Computed values

Q: What does vdW-DF2 give for a nanosheet of CrIBr$_2$ (remark: doubtful: it includes the strain energy of another functional's geometry)?
A: The mixing enthalpy ΔH$_{mix}$ with respect to CrI$_3$ and CrBr$_3$ in the same 2D structure is 3.863 meV atom⁻¹.